Calculated properties

BH₂N(CH₃)₂ adsorbed on the Mo(111) surface; r2SCAN+rVV10//rev-vdW-DF2 (remark: the same calculation in rev-vdW-DF2 missed its lab check on binding energies); harmonic Gibbs free energy of adsorption at 10 Pa and 200 °C -0.95 eV; harmonic Gibbs free energy of adsorption at 10 Pa and 300 °C -0.67 eV; harmonic Gibbs free energy of adsorption at 10 Pa and 400 °C -0.40 eV
CH₃CH₂CH₂CH₃ adsorbed on the (131) surface of C54-phase TiSi₂ with mixed Si/Ti termination (lattice parameters a < b < c); r2SCAN+rVV10//rev-vdW-DF2 (remark: the same calculation in rev-vdW-DF2 missed its lab check on binding energies); harmonic Gibbs free energy of adsorption at 10 Pa and 200 °C 0.40 eV; harmonic Gibbs free energy of adsorption at 10 Pa and 300 °C 0.65 eV; harmonic Gibbs free energy of adsorption at 10 Pa and 400 °C 0.90 eV